At the r2SCAN level, an O atom (bonded to 2 In, 1 Ga and 1 Zn; 3.12 Å from the defect) at an O vacancy holding one H (charge +1; as H on metal; the missing O was bonded to 2 In and 1 Ga; nearest metals Ga at 1.9 Å, In at 2.0 Å, In at 2.4 Å, Ga at 3.3 Å and Zn at 3.4 Å) in melt-quenched amorphous InGaZnO4 (quench rate 3 K/ps) (remark: not checked against measurements; a learned potential made the glass; without the cell's charged background, about 0.2 eV higher per unit of positive charge; with the core hole its sign may differ) shows an initial-state O 1s binding-energy shift (relative to its element's mean in the defect-free film) of 0.03 eV and an initial-state O 1s binding-energy shift (relative to the same atom without the defect) of 0.07 eV.